Computed values

ZrMnAl (No. 63) was studied in r2SCAN, where its G equals 85 GPa and its Young's modulus (Y) equals 199 GPa.